DFT results

Ba3TiZr2O9 (P-3m1)
functional: HSE06
calculated bandgap energy: 4.09 eV